Simulation summary

Q: What does PET-OMat-S (machine-learned potential) give for orthorhombic intermetallic TiMoRuCo (Pmmm, No. 47)?
A: The ΔHf is -0.1 eV/atom.

Task: estimate the rev-vdW-DF2 result for trigonal TiZr2S3Se3 (P3m1, No. 156).
Answer: ΔHf -1.4 eV/atom

Task: estimate the PBE result for monoclinic ordered FeGa1.5Al1.5 (P2/m, No. 10).
Answer: ΔHf -0.3 eV/atom

Task: estimate the MACE-MPA-0+D3(BJ) (machine-learned potential) result for trigonal ordered In0.75Al0.25Sb (P3m1, No. 156).
Answer: ΔHf 0.0 eV/atom

Task: estimate the vdW-DF2 result for L11 NiCu (R-3m, No. 166).
Answer: ΔHf 0.0 eV/atom

Task: estimate the PBEsol result for Sr4In2PN (Amm2) (remark: doubtful: it includes the strain energy of another functional's geometry).
Answer: ΔHf -0.6 eV/atom

Q: What does PBE+U give for Li3EuPt3Ni5 (R3m)?
A: The ΔHf is -0.2 eV/atom.

Q: What does AM05 give for rhombohedral Fe2CO (R-3m, No. 166) (remark: doubtful: it includes the strain energy of another functional's geometry)?
A: The ΔHf is -0.2 eV/atom.

Q: What does PBE+D3(BJ) give for orthorhombic ordered Cd0.25Zn0.75S0.5Te0.5 (Amm2, No. 38) (ordered Imm2 structure)?
A: The ΔHf is -0.6 eV/atom.

Q: What does LDA give for trigonal Al8P2Bi3Sb3 (P3m1, No. 156) (remark: doubtful: it includes the strain energy of another functional's geometry)?
A: The ΔHf is -0.1 eV/atom.

Task: estimate the PET-OMAD-S (machine-learned potential) result for monoclinic ordered Si0.375Ge0.625 (Pm, No. 6).
Answer: ΔHf 0.0 eV/atom

Task: estimate the rev-vdW-DF2 result for monoclinic ordered WVSe0.5Te3.5 (Pm, No. 6).
Answer: ΔHf -0.2 eV/atom

Task: estimate the rev-vdW-DF2 result for Ta2Si4C3Ge3 (P3m1).
Answer: ΔHf 0.3 eV/atom

Task: estimate the PBE result for tetragonal zirconium titanium nitride (ZrTi2N3) (I4/mmm, No. 139).
Answer: ΔHf -1.7 eV/atom

Task: estimate the PBE+U result for orthorhombic magnesium iron oxide (Mg4Fe6O13) (Fmm2, No. 42).
Answer: ΔHf -2.1 eV/atom

Q: What does PBEsol give for tetragonal silver antimonide (Ag2Sb) (P4/nmm, No. 129)?
A: The ΔHf is 0.0 eV/atom.